- Mg4YPt2 (001) (P4_2/mnm), t_film = 11.1 Å: r2SCAN work function φ 3.8 eV
- Ge2SeTe (R3m), sheet, 3 layers: LDA+SOC (remark: doubtful) work function φ 3.8 eV
- ScZrN2 (P4/mmm), (110) surface, 9.0 Å film: LDA (remark: doubtful) work function φ 2.7 eV
- TiMnIrGe (110) (F-43m), t_film = 4.2 Å: PBEsol (remark: doubtful) work function φ 4.4 eV
- Ti2CrAg (110) (P4/mmm), t_film = 4.3 Å: PBEsol work function φ 4.2 eV
- RbO2F2 (100) (C2/m), t_film = 6.7 Å: r2SCAN work function φ 6.2 eV
- Ba3LaO4 (010) (Pmn2_1), t_film = 7.6 Å: PBEsol work function φ 2.6 eV
- Sc2O (001) (I4_1/amd), t_film = 12.0 Å: r2SCAN work function φ 3.1 eV